MgGeF6 (space group Fm-3m, No. 225), in the MgTiF6 lattice by WC => computed minimum direct band gap 5.435 eV
In2Al2As3Sb (space group Pmm2, No. 25) by evGW0@r2SCAN => computed minimum direct band gap 1.225 eV
Ga2AsSb (space group P-4m2), +0.75% biaxial strain in the (001) plane by B1WC => computed minimum direct band gap 0.697 eV; vs measured: unstrained GaAs0.5Sb0.5 (alloy, F-43m): band gap = 0.81 eV
SrGaInS4 (space group P4/nbm, No. 125) by HSE06 hybrid DFT => computed minimum direct band gap 3.743 eV
Cd2HgZn3S6 (space group P3m1, No. 156) by vdW-DF-C09 => computed minimum direct band gap 0.968 eV
KAuO (space group I4/mmm, No. 139) by HISS => computed minimum direct band gap 3.490 eV, directionally averaged hole effective mass (harmonic mean) 1.942 m_0, Hill shear modulus 15.60 GPa, Hill-averaged Young's modulus 40.65 GPa, single-crystal elastic constant C11 66.47 GPa, single-crystal elastic constant C12 28.07 GPa
3R-MoS2, uniaxially strained by +3% along [0001] by DSH => computed minimum direct band gap 2.212 eV
Na3In3SeS5 (space group P31m, No. 157), 1 GPa by r2SCAN+SOC => computed minimum direct band gap 2.515 eV
MoW3Te8 (space group P-6m2) by HISS => computed minimum direct band gap 1.481 eV
ordered In0.5Ga0.5S (space group P21/m, No. 11), (010) plane strained biaxially by +2.4% by HSE06 hybrid DFT => computed minimum direct band gap 2.044 eV, strain energy 2.979 meV atom⁻¹, average in-plane stress (σxx + σyy)/2 (tensile > 0) 0.623 GPa
AlTe (space group R-3m, No. 166), (0001) plane strained biaxially by +1.5% by evGW0@r2SCAN => computed minimum direct band gap 2.336 eV
Ga2Al3As4Sb (space group R3m) by GGA-PBEsol => computed minimum direct band gap 0.172 eV
Be2Mg2Se3Te (space group R3m, No. 160), uniaxially strained by -2% along [1-100] by HSE06 hybrid DFT => computed minimum direct band gap 1.865 eV
YGaF6 (space group Fm-3m, No. 225), (001) plane strained biaxially by +2% by HSE06 hybrid DFT => computed minimum direct band gap 8.706 eV
S (space group P3221, No. 154) by DSH (remark: doubtful: the cells may differ in a second way, such as a distortion that only some of them made, so their differences needn't come from the stated change) => computed minimum direct band gap 4.347 eV
BaRaCaTeO6 (space group F-43m) by GGA-PBEsol => computed minimum direct band gap 3.187 eV